{"compound": "MoLiN2", "space_group": "#160", "method": "DFT-r2SCAN", "elastic shear modulus [GPa]": 80, "Young's modulus [GPa]": 208}